Calculated properties

r²SCAN+rVV10 gives the band of the twist of CH2 bonded to C and N (3 modes per cell) at the reacting site after the step Si-H* + Hf(NEtMe)4 → Si-Hf(NEtMe)3* + HNEtMe on H–Si(111) (one Si–H bond per surface Si) (A_cell = 1.2 nm²) (remark: the product may have lower forms) an intensity-weighted band center in the harmonic approximation of 1333 cm⁻¹.